Within r2SCAN+D3(BJ)-ATM, the (010) surface plane of Ti5Nb (Amm2) (8.2 Å thick film) is found to have a theoretical bandgap of 0.00 eV. Within MS0, the (111) surface plane of Ca2Rh (Fm-3m) (7.9 Å thick film) is found to have a theoretical bandgap of 0.00 eV. The (10-10) surface plane of PdNiIn3 (P-3m1) (7.7 Å thick film) was studied in DFT (r2SCAN), where its surface energy γ equals 1.23 J/m². Within DFT (r2SCAN), SnSi3C2Ge2 (P3m1) is found to have a lattice parameter along the a axis of 3.611 Å, a c lattice constant of 12.05 Å, a crystallographic density Dx of 4.544 g/cc, an average distance from each atom to its closest neighbor of 2.148 Å and a shortest interatomic contact of 1.893 Å. The (101) surface plane of CeCoGeH (P4/nmm) (10.4 Å thick film) was studied in PET-OMat-S (machine-learned potential), where its surface energy γ equals 1.09 J/m². Within rev-vdW-DF2, the (110) surface plane of HfNb2CN2 (I4mm) (6.7 Å thick film) (remark: doubtful: it includes the strain energy of another functional's geometry) is found to have a surface energy γ of 1.92 J/m². The (110) surface plane of CaAuInGa (C2/m) (8.2 Å thick film) was studied in HSEsol+SOC, where its vacuum work function equals 3.13 eV. A P_Te center (4-fold site) in PdTe4 (Pmna) (1 out of 32) was studied in rMS-RPBEl, where its mean density of states in a window of roughly ±0.4 eV centred on EF equals 0.492 states/eV per atom. The (010) surface plane of MgCdZn3Te5 (Cm) (6.6 Å thick film) was studied in hybrid DFT (HSE06), where its theoretical bandgap equals 2.54 eV. Within hybrid DFT (HSE06), ScMnSi (P4/nmm) is found to have a mean density of states in a window of roughly ±0.2 eV centred on EF of 0.465 states/eV per atom, a spin polarization P close to the Fermi level of 2.23 % and a largest local magnetic moment (spin contribution) of 3.451 μB. Nb substituting for Cr in V7Cr (I4/mmm) (1 in 4) was studied in DFT (PBEsol), where its mean density of states in a window of roughly ±0.4 eV centred on EF equals 1.512 states/eV per atom. The (100) surface plane of BaAg2InSe4 (I-42m) (10.8 Å thick film) was studied in hybrid DFT (HSE06), where its vacuum work function equals 6.00 eV. Within HSE03, a (100) slab of Y5P4S (thickness ≈ 9 Å, indexed as {310} in the underlying cubic cell, In substituted for the outermost Y) is found to have a mean density of states in a window of roughly ±0.2 eV centred on EF of 0.205 states/eV per atom. The (10-11) surface of Rh2ZnSn4 (R-3m) (7.4 Å film) was studied in hybrid DFT (HSE06), where its vacuum work function equals 4.42 eV. Within DFT (r2SCAN), Ca4Y7PbO16 (Cm) (pair in the close arrangement) is found to have a pair interaction energy (negative = attractive) of -0.737 eV. Within PBEsol+DMFT, a neutral Ta vacancy in Ta2CrFe (Fm-3m) (32-atom cell) is found to have a maximum long-time d-shell magnetic moment in the paramagnetic phase of 0.372 μB and a max. d-shell μ_inst of 1.865 μB. A Sc_Hf center (14-fold site) in Hf6BGe2 (P31m) (1 out of 18) was studied in hybrid DFT (HSE06), where its mean density of states in a window of roughly ±0.4 eV centred on EF equals 0.463 states/eV per atom. The (11-20) surface of KICl2 (P63/mmc) (7.5 Å film) was studied in hybrid DFT (HSE06), where its E_vac − E_VBM equals 6.49 eV. A 2D slab of Tl2O2ClBr (Pmm2) (thickness of 2 layers) was studied in r2SCAN+D3(BJ) (remark: doubtful), where its electron affinity χ equals 6.79 eV. Within AM05, the (001) surface plane of germanium ditelluride (GeTe2) (C2/c) (20.1 Å thick film) is found to have an electron affinity χ of 4.86 eV. A V_Cu (q = 0) center in Zr4CuP (P4/mcc) (24-atom host supercell, chemical potentials taken from the elemental phases) was studied in DFT (r2SCAN), where its formation energy equals 1.41 eV. Within hybrid DFT (HSE06), a Mo_V center in KVCl6 (F-43m) (1 out of 4) is found to have a cell spin magnetic moment of 1 μB and a largest local magnetic moment (spin contribution) of 0.667 μB. The (110) surface of RbHgF2Br (P21/m) (15.6 Å film) was studied in HISS, where its electron affinity χ equals 3.66 eV. Within DFT-LDA, the (11-20) surface of CoAs2O6 (P-31m) (9.6 Å film) (remark: not the ground state; doubtful: it includes the strain energy of another functional's geometry) is found to have a surface energy γ of 1.60 J/m².